First-principles data

Compound; Case; Theory; Remark; Net s spin on the atom (in its PAW sphere) [electrons]; Net p spin on the atom (in its PAW sphere) [electrons]; Net d spin on the atom (in its PAW sphere) [electrons]
amorphous InGaZnO4 of low density (5.53 g/cm³); "Zn atom (neighbours O at 1.94, 2.04 and 2.06 Å; nearest metal Ga at 2.76 Å; 1.94 Å from the defect) at an O vacancy (charge +1; the missing O was bonded to 1 Ga and 2 Zn; nearest metals Ga at 1.6 Å, Zn at 1.9 Å, Ga at 3.0 Å, Zn at 3.2 Å and Ga at 3.7 Å)"; HSE06 on r²SCAN geometries; "a learned potential made the glass; this form is never the stable one in HSE06"; 0.075; 0.058; 0.003